Calculated properties

Crystal	Symmetry	System	Functional	Remark	Calculated E$_{gap}$ [eV]
orthorhombic Pb$_{2}$MgSe$_{3}$	Immm	+2% isotropic strain within the (001) plane	DD-r²SCANH	-	1.32
Sr2MoCdO6	Fm-3m, #225	with the lattice vectors of Sr2UCdO6	HSE06	-	3.55
Zr2Nb2Cr6CoNi	P2/m	on the lattice of Ta2Nb2Cr6CoNi	r²SCAN+rVV10	-	0.00
MnSn2	I4/mcm	+2.4% biaxial strain in the (110) plane	HSE06	-	0.00
Cu2ZnCdGa2S6	P1	+2.4% biaxial strain in the (001) plane, other dimensions held	r²SCAN+D3(BJ)	-	0.69
trigonal Ti$_{6}$Al$_{2}$O	P$\bar{3}$m1	external pressure of 6 GPa	vdW-DF-cx	-	0.00
tetragonal Cr$_{3}$Ni$_{2}$	P4/mmm	-	LDA	doubtful: it relaxed to a cell whose proportions differ from the given one's by over 8%	0.00
calcium ferrite-type CaAl$_{2}$O$_{4}$	-	external pressure of 8 GPa	LC-ωPBE	-	12.68